Simulation summary

A magnesium atom occupying a silicon lattice site in CaF2-type CoSi2 (substituted fraction x = 1/16) was studied in r2SCAN meta-GGA, where its density of states within about 0.4 eV of the Fermi level equals 0.407 states/eV per atom.
Within OFR2, fcc Cu is found to have a density of states within about 0.4 eV of the Fermi level of 0.300 states/eV per atom.